Calculated properties

When MoO2I2 adsorbed on Mo(110) precovered with 3.6 C2H5 per nm² (1.12 nm² cell) is calculated with r²SCAN+rVV10//rev-vdW-DF2 (remark: the same calculation in rev-vdW-DF2 missed its lab check on clean surfaces), the ΔE_ads (negative for stable adsorption) is -5.69 eV. We ran RPBE-D3//r²SCAN+rVV10 on hexafluoroacetylacetone (enol) adsorbed on bare monoclinic HfO2(001) (coverage 0.95 per nm², intact) (remark: not checked against measurements; the surface is metastable, as it has a lower form; at best metastable, as a reacted form is lower in r2SCAN+rVV10; a bond of the surface opens) and found that its binding energy to the surface (negative if bound) is -1.91 eV. When Al(CH3)3 adsorbed on Ru(10-15) precovered with 7.4 CH3 per nm² (1.35 nm² cell) is calculated with r²SCAN+rVV10//rev-vdW-DF2 (remark: the same calculation in rev-vdW-DF2 missed its lab check on clean surfaces; a bond is so stretched that an adsorbate may be little more than its pieces; the layer rearranges into a higher form than its reference, and a lower one may exist; an adsorbed state may be short-lived), the ΔE_ads (negative for stable adsorption) is -1.63 eV. We ran rev-vdW-DF2//r²SCAN+rVV10 on C₂H₆/chlorinated rutile-TiO₂(110) (Cl_t 2.6 nm⁻², Cl_br 2.6 nm⁻²) (coverage 0.87 per nm², intact) (remark: not checked against measurements; depends on the slab's thickness) and found that its binding energy to the surface (negative if bound) is -0.40 eV. We ran rev-vdW-DF2 on CH₃ adsorbed on Si-terminated IrSi(011) (axes b < a < c) precovered with 8.9 Cl per nm² (1.57 nm² cell) (remark: this method missed its lab check on clean surfaces) and found that its ΔE_ads (negative for stable adsorption) is -1.96 eV and its adsorption energy difference from the bare surface (positive if weaker) is 0.74 eV. When Al(CH₃)₂Cl adsorbate on the Al/Ni-terminated NiAl(110) surface carrying 3.0 C2H5C5H4 per nm² (1.64 nm² cell) is calculated with r²SCAN+rVV10//rev-vdW-DF2 (remark: the same calculation in rev-vdW-DF2 missed its lab check on clean surfaces; it may split as it lands), the ΔE_ads (negative for stable adsorption) is -1.25 eV. We ran rev-vdW-DF2 on RhCl3 adsorbed on Rh(111) precovered with 7.9 NH per nm² (1.01 nm² cell) (remark: this method missed its lab check on clean surfaces) and found that its ΔE_ads (negative for stable adsorption) is -3.81 eV. When MoCl5 adsorbed on bare bixbyite In2O3(111) (coverage 0.56 per nm², intact) is calculated with RPBE-D3//r²SCAN+rVV10 (remark: not checked against measurements; partly dissociated, with a bond stretched by over 18%; at best metastable, as a reacted form is lower in r2SCAN+rVV10; a bond of the surface opens), the binding energy to the surface (negative if bound) is -2.54 eV.